First-principles data

Q: What does TASK on r2SCAN geometries give for Hf-substituted SnO₂ (P42/mnm, 2.08% of the Sn sublattice, dopant concentration 5.7×10²⁰ cm⁻³) (periodically repeated neutral dopants, lattice constants fixed at the undoped r2SCAN values, no SOC) (remark: the same calculation in HSE06 missed its lab check)?
A: The computed energy gap change due to doping, between the band edges of host character is 0.080 eV.

Task: estimate the r2SCAN result for Zr-doped InGaZnO₄ (R3m, 25% of Ga sites substituted, 3.1×10²¹ cm⁻³) (crystalline, Ga and Zn in distinct layers, ordered neutral dopants, lattice constants fixed at pristine r2SCAN values, SOC neglected) (remark: the same calculation in HSE06 missed its lab check).
Answer: computed energy gap change due to doping, between the band edges of host character 0.211 eV

Task: estimate the r2SCAN result for Ge (Fd-3m) with N on 0.781% of the Ge sites (3.4×10²⁰ cm⁻³) (periodic array of neutral dopants, at the undoped r2SCAN lattice, no spin-orbit coupling, conduction band edge taken at L) (remark: not checked against measurements; the band edge that is followed isn't the host's outermost in this method).
Answer: computed energy gap change due to doping, between the band edges of host character 0.028 eV

Q: What does LAK on r2SCAN geometries give for F-doped InGaZnO₄ (R3m, 2.78% of O sites substituted, 1.4×10²¹ cm⁻³) (crystal with Ga and Zn in separate layers, periodic array of neutral dopants, site beside 1 Ga and 3 Zn, at the undoped r2SCAN lattice, site symmetry m, no spin-orbit coupling) (remark: the same calculation in HSE06 missed its lab check; another form is close in energy, and other methods may prefer it)?
A: The computed energy gap change due to doping, between the band edges of host character is 0.035 eV.

Task: estimate the HSE06 on r2SCAN geometries result for F-43m GaAs with [C_As] = 1.4×10²¹ cm⁻³ (6.25% of As sites) (periodically repeated neutral dopants, lattice constants fixed at the undoped r2SCAN values, no SOC) (remark: this method missed its lab check).
Answer: computed energy gap change due to doping, between the band edges of host character -0.265 eV

Q: What does r2SCAN give for Si-doped GaN (P63mc, 1.39% of Ga sites substituted, 6.1×10²⁰ cm⁻³) (periodically repeated neutral dopants, lattice constants fixed at the undoped r2SCAN values, no SOC) (remark: the same calculation in HSE06 missed its lab check)?
A: The computed energy gap change due to doping, between the band edges of host character is -0.001 eV.

Task: estimate the HSE06 on r2SCAN geometries result for In-site-doped In₂O₃ (Ia-3) with [Y]/([Y] + [In]) = 3.12% (9.5×10²⁰ cm⁻³) (periodic neutral impurity centers of point group 2, first coordination shell of 6 O, pristine r2SCAN lattice vectors, non-SOC calculation) (remark: this method missed its lab check; another form is close in energy, and other methods may prefer it).
Answer: computed energy gap change due to doping, between the band edges of host character 0.111 eV

Task: estimate the HSE06 on r2SCAN geometries result for Si (Fd-3m) with Al on 3.12% of the Si sites (1.5×10²¹ cm⁻³) (periodic array of neutral dopants, at the undoped r2SCAN lattice, no spin-orbit coupling) (remark: this method missed its lab check).
Answer: computed energy gap change due to doping, between the band edges of host character -0.128 eV

Task: estimate the TASK on r2SCAN geometries result for GaN (P63mc) at a doping level of 2.7×10²¹ cm⁻³ (6.25% substitution of Ga by Ge) (periodically repeated neutral dopants, lattice constants fixed at the undoped r2SCAN values, no SOC) (remark: the same calculation in HSE06 missed its lab check).
Answer: computed energy gap change due to doping, between the band edges of host character -0.244 eV

Q: What does r2SCAN give for Ge (Fd-3m) doped with 0.463 at.% substitutional N (2.0×10²⁰ cm⁻³) (periodically doped with neutral impurities, r2SCAN cell parameters from before doping, excluding SOC, CB edge read at the L point) (remark: not checked against measurements; the band edge that is followed isn't the host's outermost in this method)?
A: The computed energy gap change due to doping, between the band edges of host character is 0.049 eV.

Q: What does r2SCAN give for P-site-doped InP (F-43m) with 7.3×10²⁰ Ge atoms per cm³ (3.7% of that sublattice) (neutral dopants in a periodic supercell, lattice constants fixed at the undoped r2SCAN+rVV10 values, without SOC) (remark: the same calculation in HSE06 missed its lab check)?
A: The computed energy gap change due to doping, between the band edges of host character is -0.169 eV.

Task: estimate the LAK on r2SCAN geometries result for In₂O₃:Mo (Ia-3, 6.25% of In sites, [Mo] = 1.9×10²¹ cm⁻³) (periodic neutral impurity centers of point group -3, first coordination shell of 6 O, pristine r2SCAN lattice vectors, non-SOC calculation) (remark: the same calculation in HSE06 missed its lab check; another form is close in energy, and other methods may prefer it; dopant states pin the Fermi level, so the carrier count is an estimate).
Answer: computed energy gap change due to doping, between the band edges of host character 0.179 eV

Q: What does HSE06 on r2SCAN geometries give for Ge (Fd-3m) doped with 1.85 at.% substitutional Ga (8.1×10²⁰ cm⁻³) (periodically doped with neutral impurities, r2SCAN cell parameters from before doping, excluding SOC, CB edge read at the L point) (remark: this method missed its lab check; the band edge that is followed isn't the host's outermost in this method)?
A: The computed energy gap change due to doping, between the band edges of host character is -0.069 eV.

Task: estimate the LAK on r2SCAN geometries result for arsenic-doped 4H-SiC (P6_3mc) containing 1.3×10²¹ cm⁻³ of substitutional As_Si (2.78% of that sublattice) (ordered array of neutral impurities on quasi-cubic (k) sites, 4 nearest-neighbor C, pure host's r2SCAN lattice, local symmetry 3m, spin-orbit coupling neglected) (remark: the same calculation in HSE06 missed its lab check; another form is close in energy, and other methods may prefer it).
Answer: computed energy gap change due to doping, between the band edges of host character -0.053 eV

Task: estimate the r2SCAN result for SiGe (F-43m) with N on 3.12% of the Si sites (7.3×10²⁰ cm⁻³) (ordered alloy, periodic array of neutral dopants, at the undoped r2SCAN lattice, no spin-orbit coupling) (remark: not checked against measurements).
Answer: computed energy gap change due to doping, between the band edges of host character 0.090 eV

Task: estimate the LAK on r2SCAN geometries result for In-site-doped In₂O₃ (Ia-3) with [Tl]/([Tl] + [In]) = 3.12% (9.5×10²⁰ cm⁻³) (periodic neutral impurity centers of point group 2, first coordination shell of 6 O, pristine r2SCAN lattice vectors, non-SOC calculation) (remark: the same calculation in HSE06 missed its lab check; another form is close in energy, and other methods may prefer it; other states lie between the host-like edges).
Answer: computed energy gap change due to doping, between the band edges of host character -0.082 eV